Simulation summary

formula & space group & case & functional & remark & result \\
\hline
bare β-Si3N4(0001) & - & O atom (bonded to C, and to Si of the surface; one of 2 alike) of intact adsorbed Mo(CO)6, coverage 0.67 per nm² & PBEsol ΔSCF on r2SCAN+rVV10 geometries & not checked against measurements; the surface is metastable, as it has a lower form; at best metastable, as a reacted form is lower & core-level O 1s binding-energy shift relative to O bonded to C in gaseous hexacarbonylmolybdenum -1.68 eV \\
o-Hf0.5Zr0.5O2(100)/a-SiO2 heterostructure & - & O atom (bonded to 1 Si at 1.65 Å, 1 Zr at 2.07 Å and 1 Hf at 2.47 Å; 3.6 Å from the defect's centre; at the interface) at an O vacancy with added 2 H (charge +2; 0.7 Å into the amorphous SiO2 from the interface) in a stack & PBEsol ΔSCF on HSE06 geometries & atoms' shifts narrowly missed their lab check; one small model of the interface; the alloy is an ordered stand-in; includes a wider rearrangement of the stack & O 1s core-level binding energy shift, referenced to the mean line inside orthorhombic Hf0.5Zr0.5O2 without the defect 1.00 eV; initial-state part of the O 1s shift relative to the mean line inside the orthorhombic Hf0.5Zr0.5O2 without the defect 0.50 eV; O 1s final-state shift relative to the mean line of the defect-free orthorhombic Hf0.5Zr0.5O2 interior 0.50 eV \\
amorphous In-Zn oxide (In:Zn = 2:1) & - & O atom (neighbours Zn at 1.86 Å (which has 4 O), Zn at 1.90 Å (4 O), In at 2.09 Å (6 O); 2.34 Å from the defect) at interstitial H (charge -1; as H on metal; nearest metals In at 1.9 Å, In at 2.0 Å, Zn at 2.5 Å, Zn at 2.8 Å and In at 3.0 Å) & LAK ΔSCF on r2SCAN geometries & not checked against measurements; a learned potential made the glass; usually not the lowest form at this charge; without the cell's charged background, about 0.2 eV higher per unit of positive charge & ΔEB(O 1s) with respect to the pristine-film O average -0.65 eV \\
α-Al2O3 & - & pair made of hydrogen in an interstitial position and a substitutional calcium impurity at the aluminum site, charge 0, atom: O with 1 H at 0.98 Å, 3 Al at 1.91 to 2.14 Å and 1 Ca at 2.37 Å, 1.0 Å from the defect & r2SCAN ΔSCF & such values missed their lab check & O 1s core-level binding energy shift from the defect-free crystal 1.95 eV; O 1s BE shift due to initial-state effects, relative to the perfect lattice 1.75 eV; core-hole screening component of the oxygen 1s XPS chemical shift vs. the defect-free crystal 0.20 eV \\
amorphous indium zinc oxide with an atomic In:Zn ratio of 1:3 & - & O atom (neighbours Zn at 2.01 Å (which has 4 O), Zn at 2.01 Å (5 O), In at 2.09 Å (5 O), Zn at 2.10 Å (4 O)), no defects, quench #6 & r2SCAN ΔSCF & not checked against measurements; a learned potential made the glass & ΔEB(O 1s) with respect to the pristine-film O average 0.07 eV \\
amorphous HfO2 on an amorphous SiO2 substrate & - & O atom (bonded to 3 Hf at 2.05 to 2.37 Å; 5.3 Å from the defect's centre; 2.5 Å into the amorphous HfO2 from the interface) at interstitial H (charge -1; 1.8 Å into the amorphous SiO2 from the interface) in a stack & r2SCAN ΔSCF on HSE06 geometries & atoms' shifts narrowly missed their lab check; one small model of the interface & EB(O 1s, with defect) − EB(O 1s, same atom without defect) -0.13 eV \\
OH-terminated m-HfO2(-111) (terminal OH: 2.3 nm⁻², bridging OH: 2.3 nm⁻²) & - & O atom (in C6H19N3OTa; bonded to H and Ta, and to Hf of the surface; donating an H bond to O) of the adsorbed product of the step O-Ta(NMe2)4* + H2O → O-Ta(NMe2)3(OH)* + HNMe2 (earlier: Ta(NMe2)5 binds at O-H and loses NMe2 as HNMe2), coverage = 0.76/nm2 & r2SCAN ΔSCF on r2SCAN+rVV10 geometries & not checked against measurements; the product may have lower forms & O 1s binding energy shift relative to O bonded to 2 H in gas-phase H2O -3.44 eV; initial-state part of BE(O 1s) − BE(1s of O bonded to 2 H in H2O gas) 0.30 eV; O 1s BE shift due to final-state effects, referenced to O with 2 bonded H neighbors in H2O vapor -3.74 eV \\
SiO2 on the polar faces of GaN & - & O atom (bonded to 1 Si at 1.54 Å and 1 Ga at 1.85 Å with an angle of 155°; 2.6 Å from the defect's centre; 1.0 Å into the amorphous SiO2 from the interface at the Ga face (0001) of GaN) at an O vacancy (charge +2; 0.7 Å into the amorphous SiO2 from the interface at the Ga face (0001) of GaN) in a stack & HSE06 ΔSCF & atoms' shifts narrowly missed their lab check; one small model of the interface & O 1s chemical shift from the average binding energy in the bulk-like region of the amorphous SiO2 in the absence of the defect 0.95 eV \\
clean, dimerized Si0.5Ge0.5(100) with p(2x2) dimer buckling & - & O atom (bonded to 2 Si of the surface; one of 3 alike) of reacted O3 (split into 3 × O (on Si)), coverage = 0.82/nm2 & HSE06 ΔSCF on r2SCAN+rVV10 geometries & not checked against measurements; one random arrangement of the alloy; other products may be lower & O 1s BE shift (reference: O attached to O in O3 vapor) -5.82 eV \\
low quartz (SiO2) & - & pair made of copper in an interstitial position and a substitutional zirconium impurity at the silicon site, charge +1, atom: O with 1 Si at 1.63 Å, 1 Zr at 2.00 Å and 1 Cu at 2.04 Å, 2.0 Å from the defect & PBEsol ΔSCF on r2SCAN geometries & such values missed their lab check & O 1s core-level binding energy shift from the defect-free crystal 0.55 eV \\
In-Ga-Zn oxide (amorphous, 1:3:2 metal atomic ratio) & - & O atom (neighbours Ga at 1.85 Å (which has 4 O), Zn at 2.07 Å (5 O), In at 2.09 Å (5 O); 2.43 Å from the defect) at an O vacancy (charge +2; the missing O was bonded to 1 In and 2 Ga; nearest metals Ga at 2.4 Å, In at 2.5 Å, Ga at 2.5 Å, Zn at 2.9 Å and Zn at 3.3 Å) & LAK ΔSCF on r2SCAN geometries & not checked against measurements; a learned potential made the glass; without the cell's charged background, about 0.2 eV higher per unit of positive charge & ΔEB(O 1s) with respect to the pristine-film O average -0.04 eV \\
amorphous indium gallium oxide with an atomic In:Ga ratio of 2:1 & - & O atom (of a hydroxyl; neighbours In at 2.13 Å (which has 6 O), In at 2.16 Å (6 O); H at 0.985 Å; 0.98 Å from the defect) at interstitial H (charge +1; as a hydroxyl; nearest metals In at 2.5 Å, In at 2.6 Å, In at 2.7 Å, In at 2.7 Å and Ga at 3.2 Å) & LAK ΔSCF on r2SCAN geometries & a learned potential made the glass; without the cell's charged background, about 0.2 eV higher per unit of positive charge & ΔEB(O 1s) with respect to the pristine-film O average 1.24 eV \\
amorphous Al2O3 on an amorphous InGaZn4O7 substrate & - & O atom (bonded to 2 Al at 1.81 to 1.92 Å and 2 Zn at 1.98 to 2.17 Å; 3.4 Å from the defect's centre; at the interface) at N on O's site with added H (charge 0; 1.7 Å into the amorphous InGaZn4O7 from the interface) in a stack & r2SCAN ΔSCF on HSE06 geometries & atoms' shifts narrowly missed their lab check; one small model of the interface & core-level O 1s binding-energy shift (relative to the mean line inside the atom's own layer without the defect) -0.04 eV \\
amorphous In-Ga oxide (In:Ga = 1:2) & - & O atom (neighbours Ga at 1.84 Å (which has 4 O), Ga at 1.92 Å (3 O), In at 2.11 Å (5 O); 2.52 Å from the defect) at an O vacancy holding one H (charge -1; as H on metal; the missing O was bonded to 1 In and 2 Ga; nearest metals Ga at 1.8 Å, In at 2.1 Å, Ga at 2.4 Å, In at 3.0 Å and Ga at 3.6 Å) & HSE06 ΔSCF on r2SCAN geometries & not checked against measurements; a learned potential made the glass; it may ionize in a larger cell; metals trap two of the electrons, and in HSE06 such forms are almost never as stable as charge +1; without the cell's charged background, about 0.2 eV higher per unit of positive charge & ΔEB(O 1s) with respect to the pristine-film O average 0.56 eV \\
model 2 of an amorphous SiO2 film on amorphous InGaZnO4 & - & O atom (bonded to 2 Si at 1.60 to 1.62 Å with an angle of 131°; 2.3 Å from the defect's centre; 3.8 Å into the amorphous SiO2 from the interface) at an O vacancy with added 2 F (charge 0; 5.3 Å into the amorphous SiO2 from the interface) in a stack & HSE06 ΔSCF & atoms' shifts narrowly missed their lab check; one small model of the interface & EB(O 1s, with defect) − EB(O 1s, same atom without defect) 0.35 eV \\
In-Ga-Zn oxide (amorphous, 2:1:3 metal atomic ratio) & - & O atom (neighbours Zn at 2.10 Å (which has 5 O), In at 2.19 Å (5 O), In at 2.21 Å (5 O), In at 2.48 Å (6 O), In at 2.53 Å (6 O)), no defects, quench #7 & r2SCAN ΔSCF & not checked against measurements; a learned potential made the glass & ΔEB(O 1s) with respect to the pristine-film O average -0.11 eV \\
nitrogen-containing SiO2 on the ±(0001) surfaces of 4H-SiC & - & O atom (bonded to 2 Si at 1.58 to 1.69 Å with an angle of 145°; 2.2 Å from the defect's centre; 0.9 Å into the amorphous SiO2 from the interface at the C face (000-1) of 4H-SiC) at interstitial H (charge -1; 0.2 Å into the amorphous SiO2 from the interface at the C face (000-1) of 4H-SiC) in a stack & PBEsol ΔSCF on HSE06 geometries & atoms' shifts narrowly missed their lab check; one small model of the interface; atoms move off their sites & EB(O 1s, with defect) − EB(O 1s, same atom without defect) -1.48 eV; contribution of initial-state effects to the oxygen 1s XPS shift compared with the same atom without the defect -1.68 eV; core-hole screening contribution to the O 1s shift with respect to the same atom in the absence of the defect 0.20 eV \\
(111) face of TiN with NH filling all positions of the missing next nitrogen layer & - & O atom (bonded to H, and to Ti of the surface) of intact adsorbed OH, coverage = 1.08/nm2 & RPBE ΔSCF on r2SCAN+rVV10 geometries & not checked against measurements; an idealized termination; a bond of the surface opens & shift in O 1s core ionisation energy (binding energy plus adsorbate-free surface work function) relative to oxygen attached to 2 H in H2O gas -5.31 eV \\
amorphous Al2O3 on an amorphous InGaZnO4 substrate & - & O atom (bonded to 1 Zn at 1.94 Å and 3 In at 2.13 to 2.21 Å; 3.2 Å from the defect's centre; 3.0 Å into the amorphous InGaZnO4 from the interface) at an O vacancy with added N (charge -1; 0.1 Å into the amorphous InGaZnO4 from the interface) in a stack & HSE06 ΔSCF & atoms' shifts narrowly missed their lab check; one small model of the interface; includes a wider rearrangement of the stack & O 1s chemical shift from the average binding energy in the bulk-like region of the amorphous InGaZnO4 in the absence of the defect -0.44 eV \\
amorphous HfO2 on an amorphous InGaZnO4 substrate & - & O atom (bonded to 3 Hf at 2.03 to 2.24 Å; 2.5 Å from the defect's centre; 3.3 Å into the amorphous HfO2 from the interface) at an O vacancy (charge 0; 1.9 Å into the amorphous HfO2 from the interface) in a stack & HSE06 ΔSCF & atoms' shifts narrowly missed their lab check; one small model of the interface; includes a wider rearrangement of the stack; atoms move off their sites; the carrier is trapped on other atoms nearby & EB(O 1s, with defect) − EB(O 1s, same atom without defect) 0.37 eV \\
In-Ga-Zn oxide (amorphous, 1:3:6 metal atomic ratio) & - & O atom (neighbours Zn at 2.04 Å (which has 5 O), Zn at 2.07 Å (4 O), In at 2.08 Å (5 O), Zn at 2.15 Å (4 O); 2.41 Å from the defect) at an O vacancy (charge +2; the missing O was bonded to 1 In and 3 Zn; nearest metals Zn at 2.2 Å, Zn at 2.2 Å, Zn at 2.3 Å, In at 2.4 Å and Zn at 3.0 Å) & HSE06 ΔSCF on r2SCAN geometries & not checked against measurements; a learned potential made the glass; includes a lasting rearrangement of the glass; without the cell's charged background, about 0.2 eV higher per unit of positive charge & ΔEB(O 1s) with respect to the pristine-film O average 0.03 eV \\
HfZrO4 & Pc & Si on Hf's site next to Ta on Hf's site, polar orthorhombic phase, Hf and Zr in alternate (001) planes, charge +1, atom: O with 1 Si at 1.70 Å, 2 Zr at 2.20 to 2.39 Å and 1 Hf at 2.79 Å, 1.7 Å from the defect & HSE06 ΔSCF on r2SCAN geometries & such values missed their lab check & oxygen 1s core-electron binding energy minus its value at the same site in the defect-free lattice 0.48 eV; ΔEB(O 1s) relative to the perfect-crystal O site average 0.72 eV \\
bare AlN(10-10) & - & O atom (bonded to N, and to Al of the surface) of intact adsorbed N2O, coverage 1.08 per nm² & HSE06 ΔSCF on r2SCAN+rVV10 geometries & not checked against measurements & O 1s binding energy shift relative to O bonded to N in gas-phase N2O -5.24 eV \\
In-Ga-Zn oxide (amorphous, 2:1:1 metal atomic ratio) & - & O atom (neighbours Ga at 1.84 Å (which has 4 O), Zn at 1.88 Å (4 O), In at 2.23 Å (4 O); 3.18 Å from the defect) at an O vacancy holding one H (charge -1; as H on metal; the missing O was bonded to 2 In and 1 Ga; nearest metals In at 2.0 Å, In at 2.1 Å, Ga at 2.1 Å, Zn at 2.7 Å and Zn at 3.2 Å) & r2SCAN ΔSCF & not checked against measurements; a learned potential made the glass; it may ionize in a larger cell; metals trap two of the electrons, and in HSE06 such forms are almost never as stable as charge +1; without the cell's charged background, about 0.2 eV higher per unit of positive charge & ΔEB(O 1s) with respect to the pristine-film O average 0.07 eV \\
uncovered (0001) face of ruthenium & - & O atom (bonded to P, and to Ru of the surface) of intact adsorbed BuPO3H2, coverage = 0.63/nm2 & r2SCAN ΔSCF on r2SCAN+rVV10 geometries & not checked against measurements & core-level O 1s binding-energy shift (relative to O bonded to P in gaseous BuPO3H2, after adding the adsorbate-free surface's work function) -0.25 eV; initial-state part of the O 1s shift (relative to O bonded to P in gaseous BuPO3H2, after adding the adsorbate-free surface's work function) 2.41 eV; final-state (screening) part of the O 1s shift (relative to O bonded to P in gaseous BuPO3H2, after adding the adsorbate-free surface's work function) -2.66 eV \\
ZnO(0001) (wurtzite, hydroxylated, 5.6 bridging OH/nm²) & - & O atom (in CHO; bonded to C, and to Zn of the surface) of reacted HCOOH (split into OH (on Zn) and CHO (on O and Zn)), coverage = 0.92/nm2 & PBEsol ΔSCF on r2SCAN+rVV10 geometries & not checked against measurements; the slab has an unscreened polarization field; other products may be lower & O 1s binding energy shift relative to O bonded to C in gas-phase HCOOH -3.40 eV \\
Al2O3 layer on the (001) surface of germanium & - & O atom (bonded to 1 Al at 1.88 Å and 2 Ge at 1.91 to 1.92 Å; 4.2 Å from the defect's centre; 0.6 Å into the amorphous Al2O3 from the interface) at a Ge dangling bond (backed by three Ge) with N in place of the Ge (charge -1; spin moment 1 μB; 1.2 Å into the Ge from the interface) in a stack & HSE06 ΔSCF & atoms' shifts narrowly missed their lab check; one small model of the interface; the mean of any spin-split line & O 1s chemical shift from the average binding energy in the bulk-like region of the amorphous Al2O3 in the absence of the defect 0.37 eV \\
clean (110) surface of RuAl & - & O atom (bonded to C, and to Ru of the surface; one of 2 alike) of intact adsorbed dicobalt hexacarbonyl tert-butylacetylene, coverage = 1.00/nm2 & r2SCAN ΔSCF on r2SCAN+rVV10 geometries & not checked against measurements; partly dissociated, with a bond stretched by over 18%; at best metastable, as a reacted form is lower & ΔEB(O 1s) + Φ(adsorbate-free surface), relative to gaseous Co2(CO)6(HC≡CtBu), O bonded to C -3.99 eV; initial-state part of the O 1s shift (relative to O bonded to C in gaseous CCTBA, after adding the adsorbate-free surface's work function) -1.03 eV; final-state (screening) part of the O 1s shift (relative to O bonded to C in gaseous CCTBA, after adding the adsorbate-free surface's work function) -2.96 eV \\
amorphous In-Ga-Zn oxide (In:Ga:Zn = 1:1:4) & - & O atom (neighbours Ga at 1.93 Å (which has 5 O), Zn at 2.02 Å (5 O), Ga at 2.05 Å (5 O), In at 2.20 Å (5 O); 2.44 Å from the defect) at interstitial H (charge -1; as H on metal; nearest metals Zn at 1.8 Å, Ga at 1.8 Å, Zn at 2.2 Å, Zn at 2.5 Å and Zn at 2.7 Å) & LAK ΔSCF on r2SCAN geometries & not checked against measurements; a learned potential made the glass; usually not the lowest form at this charge; without the cell's charged background, about 0.2 eV higher per unit of positive charge & ΔEB(O 1s) with respect to the pristine-film O average -0.50 eV \\
beta-Ga2O3 & - & pair made of interstitial gallium and a substitutional sulfur impurity at the oxygen site, charge +3, on the Ga site with 4 O at 1.84 to 1.87 Å and the O site with 3 Ga at 1.84 to 1.94 Å, atom: O with 4 Ga at 1.90 to 2.15 Å, 1.9 Å from the defect & HSE06 ΔSCF on r2SCAN geometries & such values missed their lab check & oxygen 1s core-electron binding energy minus its value at the same site in the defect-free lattice 1.87 eV; ΔEB(O 1s) relative to the perfect-crystal O site average 1.64 eV \\
In-Ga-Zn oxide (amorphous, 1:1:2 metal atomic ratio) & - & O atom (neighbours Ga at 1.98 Å (which has 4 O), In at 2.06 Å (6 O), In at 2.09 Å (5 O); 2.55 Å from the defect) at interstitial H (charge -1; as H on metal; nearest metals Zn at 1.6 Å, Ga at 1.7 Å, Ga at 3.5 Å, In at 3.5 Å and In at 3.6 Å) & r2SCAN ΔSCF & not checked against measurements; a learned potential made the glass; usually not the lowest form at this charge; without the cell's charged background, about 0.2 eV higher per unit of positive charge & ΔEB(O 1s) with respect to the pristine-film O average -0.48 eV \\
bare In0.5Ga0.5As(110) & - & O atom (in O2; bonded to O, and to As of the surface) of reacted O3 (split into O2 (on As and Ga) and O (on As and Ga)), coverage 0.69 per nm² & HSE06 ΔSCF on r2SCAN+rVV10 geometries & not checked against measurements; the alloy is an ordered stand-in; other products may be lower; less sure, as electrons probably drifted into a level that the hole pulls down & O 1s BE shift (reference: O attached to O in O3 vapor) -5.16 eV \\